| compound | space group | system | method | remark | result | measured |
|---|---|---|---|---|---|---|
| Cu7Zn4Ge | Cmmm | - | r2SCAN+rVV10 | - | magnetic moment 0.00 μ_B/atom | - |
| LaMn3Rh4O12 | Im-3 | - | HSE06 hybrid DFT | - | magnetic moment 0.00 μ_B/atom | - |
| La3CuO6 | P2/m | - | r2SCAN+U | - | B0 128 GPa | - |
| CaZn5 | P6/mmm | - | r2SCAN meta-GGA | - | calculated bandgap 0.00 eV | - |
| Ag3TeS | P-1 | - | r2SCAN+rVV10 | - | rigidity modulus 10 GPa; E 27 GPa | - |
| MnAu | P4/mmm | - | r2SCAN meta-GGA | - | theoretical density 12.72 g/cm³; energy above the convex hull of competing phases -12 meV/atom; atomisation energy per atom 3.67 eV/atom; total DOS at the Fermi energy 0.34 per eV per atom | - |
| YPO4 | P21/c | - | r2SCAN meta-GGA | - | rigidity modulus 66 GPa; E 171 GPa | - |
| TiGaSi | Cmcm | (010) surface | PET-MAD, on structures that it relaxed and DFT didn't | on the Ti side of (010), C next to Si and Ti, O to Ti | CO dissociation barrier from the adsorbed state, with energies and relaxed structures from a machine-learned interatomic potential 1.42 eV; CO dissociation TS energy from a machine-learning potential on structures it optimized -0.44 eV; MLIP energy of adjacent coadsorbed CO fragments (MLIP-relaxed structures) -2.61 eV | - |
| La2MgRh4Ge3 | P-4m2 | - | r2SCAN meta-GGA | - | calculated bandgap 0.00 eV | - |
| NdNi2In | Pmma | (001) surface, spin polarisation off | r2SCAN meta-GGA | - | surface energy γ 0.75 J m-2 | - |
| Ag16Cd7MoSi8O32 | P1 | - | r2SCAN meta-GGA | - | B0 86 GPa | - |
| FeGa2O4 | Imma | - | r2SCAN+U+rVV10 | - | theoretical density 5.94 g/cm³; energy above the convex hull of competing phases 15 meV/atom | - |
| corundum (Al2O3) | - | Co-on-Al substitution | r2SCAN, against HSE06's band edges | - | donor ionization energy 6.48 eV; acceptor ionization energy 3.99 eV; ionisation energy of the defect's deepest level with respect to the closer band edge 3.99 eV; photon energy ħω_max at the maximum of the defect emission band 5.60 eV; classical energy barrier to non-radiative capture at the defect 8.85 eV | - |
| HfTi5C6 | C2/m | - | r2SCAN meta-GGA | - | heat of formation -0.97 eV/atom | - |
| AlAsO3 | R-3 | - | a fit to the RPA's screening (on r2SCAN's bands) | - | reciprocal screening length 1.35 Å⁻¹ | - |
| Sr2P2Se6 | P2_1/c | - | HSE06 with spin-orbit coupling where it matters, averaged at 300 K, over all directions | - | direction-averaged hole mass from HSE06 1.98 m_e | - |
| Nb3WMo6 | P2_1/m | (10-1) surface | r2SCAN meta-GGA | - | surface energy γ 3.19 J m-2 | - |
| LaNi | Cmcm | spin polarisation off | r2SCAN meta-GGA | - | theoretical density 7.22 g/cm³; atomisation energy per atom 4.56 eV/atom; total DOS at the Fermi energy 0.787 per eV per atom | - |
| MnFeAs | P-62m | (11-21) surface | the study of adsorption in BEEF-vdW (on RPBE's structures) | - | standard deviation of the oxygen adsorption energy over the BEEF-vdW ensemble 0.27 eV | - |
| CrB-type ZrAl | Cmcm | (010) surface | r2SCAN meta-GGA | - | work function φ 3.14 eV | - |
| YHf3N4 | P63/mmc | (0001) surface | r2SCAN meta-GGA | - | surface energy γ 2.15 J m-2 | - |
| Ti4C3N | Pm-3m | - | r2SCAN meta-GGA | - | elongation of the crystal's equilibrium form 1; equilibrium crystal shape (ECS) flatness 1; surface energy weighted by Wulff facet area fractions 1.669 J m-2; ΔEf (5 nm particle) -1.102 eV/atom | - |
| Zn2Sn3O8 | P6_3mc | - | HSE06 hybrid DFT | - | magnetic moment 0.00 μ_B/atom | - |
| V6CoPd | P4/mmm | - | r2SCAN meta-GGA | - | average volume per atom 13.2 Å^3/atom | - |
| Cu2MgSn3S8 | R-3m | spin polarisation off | r2SCAN+rVV10 | - | theoretical density 4.52 g/cm³; atomisation energy per atom 3.88 eV/atom | Cu2MgSn3S8 (cubic, Fd-3m): density = 4.49 g/cm³ (powder, calculated from lattice parameters, X-ray) |
| CaGaAlSe4 | Ama2 | - | r2SCAN+rVV10 | - | ionisation energy of a hydrogen-like donor 61.6 meV; orbit radius of a donor electron in the hydrogenic model 10.8 angstrom; static dielectric constant for point-charge screening 11.0 | - |
| RbB3O5 | P212121 | - | r2SCAN meta-GGA | - | B0 25 GPa | - |
| Tl3HgBr5 | I4/mcm | - | r2SCAN with spin-orbit coupling | - | Rashba character of the spin texture around the conduction band minimum in r²SCAN 0.00 %; valley splitting Δv of the valence band edge at the r²SCAN level 0.000 meV | - |
| BaLaCuSe3 | Pnma | - | r2SCAN+rVV10 | - | rigidity modulus 25 GPa; E 64 GPa | - |
| Zn2AlO2N | Cmc2_1 | - | a search for surface states (r2SCAN) | - | calculated intrusion of empty surface bands into the bulk gap 0.00 eV; calculated band gap narrowing due to occupied surface states 0.11 eV; calculated total in-gap energy width of surface states 0.11 eV | - |
| K2CoO2 | P2_1/c | - | r2SCAN+U | - | max. atomic moment 2.29 Bohr magnetons; saturation magnetization 0.00 T; lowest energy among non-FM spin configurations, referenced to FM -53 meV per magnetic atom | - |
| zinc-blende InP | F-43m | Si-on-P substitution | the study of a defect (r2SCAN+rVV10, against HSE06's band edges) | - | energy of formation of the defect with the Fermi energy at the gap centre, in the growth limit that favours it 1.07 eV | - |